First-principles data

According to r2SCAN meta-GGA, Y4UAs5 in I4/m has a magnetic moment of 0.26 μB per atom.